Within DFT (r2SCAN), Mn substituting for Al at the (111) coherent twin boundary in Al in #225 (remark: this method missed its lab check; the reference site may not be converged) is found to have a Δγ per 1% of sites (dilute random solution estimate) of 4.8 mJ/m².